Simulation summary

CH3 adlayer on the Si-terminated CoSi2(111) surface, 1.12 nm² cell | rev-vdW-DF2 (remark: the surface itself rearranges; the thin slab's top layer has slid) | Φ(θ = 8.1 nm⁻²): 4.17 eV | mean Bader charge per adsorbate at 8.1 per nm²: -0.65 e | Φ(θ = 9.0 nm⁻²): 4.16 eV | mean Bader charge per adsorbate at 9.0 per nm²: -0.61 e | Φ(θ = 9.9 nm⁻²): 4.17 eV | mean Bader charge per adsorbate at 9.9 per nm²: -0.58 e
initially bare Ru(0001), after adsorbing 11.9 H per nm², 0.76 nm² cell | rev-vdW-DF2//r²SCAN+rVV10 (remark: r2SCAN+rVV10 missed its lab check on level shifts) | work function: 5.24 eV | work-function difference, modified minus unmodified surface: 0.00 eV
Mo (molybdenum) (space group #229), free-standing (111) nanofilm (thickness 0.73 nm), 8 atomic layers, with 5.8 H atoms/nm² adsorbed in an ordered layer on the top face | r2SCAN (remark: this method missed its lab check on elements' work functions) | work function Φ averaged over both faces: 4.06 eV
CN(ads) on CoSi(100), mixed Co–Si termination, 1.17 nm² cell | rev-vdW-DF2 (remark: the surface itself rearranges; at best metastable in rev-vdW-DF2; lies above a mixture of thinner and denser layers in rev-vdW-DF2) | Φ(θ = 10.2 nm⁻²): 7.99 eV | mean Bader charge per adsorbate at 10.2 per nm²: -0.85 e
Al-terminated Al3Ta(110) with an adlayer of Br atoms, 1.4 nm² cell | rev-vdW-DF2 (remark: the surface itself rearranges; lies above a mixture of thinner and denser layers in rev-vdW-DF2) | Φ(θ = 7.2 nm⁻²): 5.25 eV | mean Bader charge per adsorbate at 7.2 per nm²: -0.76 e
an adlayer of CH3O on Al-terminated θ-CuAl2(001), 1.46 nm² cell | rev-vdW-DF2 (remark: the surface itself rearranges) | Φ(θ = 5.5 nm⁻²): 2.52 eV | mean Bader charge per adsorbate at 5.5 per nm²: -0.96 e | Φ(θ = 8.2 nm⁻²): 1.90 eV
NiAl(110) surface carrying 13.0 adsorbed hydrogen atoms per nm², with no adsorbates beforehand, 0.92 nm² cell | RPBE//r²SCAN+rVV10 (remark: r2SCAN+rVV10 missed its lab check on level shifts) | work function: 4.31 eV | work-function difference, modified minus unmodified surface: -0.31 eV
Cu (copper) (space group #225), freestanding NW (wire axis ∥ [110], D = 1.99 nm), 69 atoms per repeat | PBEsol on rescaled r²SCAN geometries (remark: this method missed its lab check on elements' work functions) | work function: 4.68 eV
RhAl (rhodium aluminide) (space group #221), free-standing (111) nanofilm (thickness 0.77 nm), 9 atomic layers, both faces Al-terminated | RPBE on rescaled r²SCAN geometries (remark: this method missed its lab check on elements' work functions) | work function: 4.42 eV
C adlayer on the Rh(211) surface, 1.07 nm² cell | rev-vdW-DF2 (remark: the surface itself rearranges; lies above a mixture of thinner and denser layers in rev-vdW-DF2) | Φ(θ = 15.0 nm⁻²): 5.65 eV | mean Bader charge per adsorbate at 15.0 per nm²: -0.41 e
initially clean Al(111) after adsorption of 14.5 N atoms per nm², 0.83 nm² cell | rev-vdW-DF2//r²SCAN+rVV10 (remark: a rebuilt layer, which a real surface needn't reach; r2SCAN+rVV10 missed its lab check on level shifts) | work function: 3.96 eV | work-function difference, modified minus unmodified surface: -0.28 eV
O-terminated TiN(111) with 1 ML O on the sites of the next N layer and H on 1/3 of the O atoms, full inhibitor layer of butylphosphonic acid (bound by BuPO3H2 → BuPO3H2*), 1.62 nm² cell, 4.9 molecules per nm² | r²SCAN+rVV10 (remark: some protons have moved) | work function: 3.15 eV
Al3Ti (space group I4/mmm), free-standing 0.46 nm diameter [100] nanowire, D022 structure, 4 atoms per repeat, as Al3Ti | r2SCAN (remark: this method missed its lab check on elements' work functions; magnetic here, unlike the bulk, perhaps spuriously; counted from a Fermi level inside its gap) | work function: 3.80 eV
an adlayer of Cp on Si-terminated tetragonal MoSi2(112), 1.24 nm² cell | rev-vdW-DF2 | Φ(θ = 0.8 nm⁻²): 4.24 eV | mean Bader charge per adsorbate at 0.8 per nm²: -1.60 e | Φ(θ = 1.6 nm⁻²): 4.36 eV | mean Bader charge per adsorbate at 1.6 per nm²: -1.11 e | Φ(θ = 2.4 nm⁻²): 4.42 eV | mean Bader charge per adsorbate at 2.4 per nm²: -0.94 e
IrSi (space group Pnma), free-standing 0.59 nm diameter [001] nanowire, 12 atoms per repeat, as Ir6Si6 | PBEsol on rescaled r²SCAN geometries (remark: this method missed its lab check on elements' work functions; partly reconstructed from the ideal cut) | work function: 4.65 eV
WSi2 (tungsten disilicide) (space group #139), freestanding NW (wire axis ∥ [100], D = 0.57 nm), 6 atoms per repeat, as W2Si4 | PBEsol on rescaled r²SCAN geometries (remark: this method missed its lab check on elements' work functions; partly reconstructed from the ideal cut) | work function: 4.30 eV
one Mg atom on free-standing monolayer 1H-NbS2 with two S vacancies, one in each face and as close as they can be, where it lands, in a periodic sheet of 46 atoms | rev-vdW-DF2 | vacuum level on the atom's side minus Fermi level: 5.51 eV
NO adlayer on the Si-terminated NbSi2(10-12) surface, 1.53 nm² cell | rev-vdW-DF2 (remark: the surface itself rearranges; at best metastable in rev-vdW-DF2; lies above a mixture of thinner and denser layers in rev-vdW-DF2) | Φ(θ = 9.1 nm⁻²): 5.94 eV | mean Bader charge per adsorbate at 9.1 per nm²: -1.63 e
initially bare RuAl(110), after adsorbing 1.0 I per nm², 1.00 nm² cell | rev-vdW-DF2//r²SCAN+rVV10 (remark: its electronic state is in doubt; r2SCAN+rVV10 missed its lab check on level shifts; r2SCAN+rVV10's magnetism here may be an artefact) | work function: 4.87 eV | work-function difference, modified minus unmodified surface: -0.06 eV
Pt (platinum) (space group #225), free-standing (100) nanofilm (thickness 0.39 nm), 2 atomic layers | RPBE on rescaled PBEsol geometries (remark: this method missed its lab check on elements' work functions) | work function: 5.56 eV
F adatom layer on the NiSi (010) facet with mixed nickel/silicon termination (axis convention b < a < c), 1.16 nm² cell | rev-vdW-DF2 (remark: the surface itself rearranges; at best metastable in rev-vdW-DF2; may be far too high, as forms that rebuild the surface were set aside) | Φ(θ = 13.9 nm⁻²): 6.53 eV | mean Bader charge per adsorbate at 13.9 per nm²: -0.84 e | Φ(θ = 14.7 nm⁻²): 6.55 eV | mean Bader charge per adsorbate at 14.7 per nm²: -0.81 e
WC (tungsten carbide) (space group #187), free-standing (11-20) nanofilm (thickness 0.44 nm), 3 atomic layers | PBEsol on rescaled r²SCAN geometries (remark: this method missed its lab check on elements' work functions) | work function: 4.63 eV
CH3O/ScSi(010) adlayer (Sc/Si-terminated substrate, cell axes c < a < b), 1.16 nm² cell | rev-vdW-DF2 (remark: the surface itself rearranges; the program warned about an electronic state; may be far too high, as forms that rebuild the surface were set aside) | Φ(θ = 10.3 nm⁻²): 3.00 eV | mean Bader charge per adsorbate at 10.3 per nm²: -0.67 e | Φ(θ = 12.0 nm⁻²): 3.06 eV | mean Bader charge per adsorbate at 12.0 per nm²: -0.68 e
NbAs (space group I41md), free-standing 2.36 nm thick (001) film, 16 atomic layers, unlike faces with the top one Nb-terminated | r2SCAN (remark: this method missed its lab check on elements' work functions; magnetic here, unlike the bulk, perhaps spuriously) | work function Φ averaged over both faces: 4.46 eV
IrAl (space group Pm-3m), free-standing 0.85 nm thick (110) film, 4 atomic layers | PBEsol on rescaled r²SCAN geometries (remark: this method missed its lab check on elements' work functions) | work function: 5.17 eV
pseudomorphic Nb overlayer on Ru(0001), 2 monolayers | r²SCAN+rVV10 | work function: 5.29 eV | min. distance, first deposited layer to substrate ruthenium atoms: 2.85 Å | Bader atomic charge averaged over the first layer: 0.34 e | magnitude of the Hirshfeld spin moment per top-layer atom: 0.00 Bohr magnetons | d-band center of the top layer relative to the Fermi level: 0.90 eV
Ni2Si (dinickel silicide) (space group #62), free-standing (001) nanofilm (thickness 0.35 nm), 6 atomic layers, both faces Ni-terminated and cut 0.64 Å above the next Si layer | r2SCAN (remark: this method missed its lab check on elements' work functions) | work function: 4.51 eV
Ir (iridium) (space group #225), free-standing (100) nanofilm (thickness 0.77 nm), 4 atomic layers, with 6.7 N atoms/nm² adsorbed in an ordered layer on the top face | PBEsol on rescaled r²SCAN geometries (remark: this method missed its lab check on elements' work functions) | work function Φ averaged over both faces: 5.49 eV
single Fe atom on free-standing graphene with an N-doped divacancy (4 rim C atoms replaced by N), where it lands, in a periodic sheet of 70 atoms | r²SCAN+rVV10 | vacuum level on the atom's side minus Fermi level: 4.17 eV
Co(0001) bearing a layer of Co adatoms, 0.85 nm² cell | rev-vdW-DF2 (remark: lies above a mixture of thinner and denser layers in rev-vdW-DF2) | Φ(θ = 4.7 nm⁻²): 4.49 eV | mean Bader charge per adsorbate at 4.7 per nm²: 0.03 e | Φ(θ = 7.1 nm⁻²): 4.45 eV | mean Bader charge per adsorbate at 7.1 per nm²: 0.02 e | Φ(θ = 9.4 nm⁻²): 4.64 eV | mean Bader charge per adsorbate at 9.4 per nm²: 0.00 e
lone platinum atom on a free-standing one-layer 1T-TiS2 membrane with one missing S atom in the top face, where it lands from above, in a periodic sheet of 47 atoms | r²SCAN+rVV10 | vacuum level on the atom's side minus Fermi level: 5.88 eV
adlayer of SiF on Si-terminated PtSi(011) (axes b < a < c), 1.58 nm² cell | rev-vdW-DF2 | Φ(θ = 0.6 nm⁻²): 5.11 eV | mean Bader charge per adsorbate at 0.6 per nm²: 0.49 e | Φ(θ = 2.5 nm⁻²): 5.44 eV | mean Bader charge per adsorbate at 2.5 per nm²: 0.31 e | Φ(θ = 7.6 nm⁻²): 6.06 eV | mean Bader charge per adsorbate at 7.6 per nm²: 0.27 e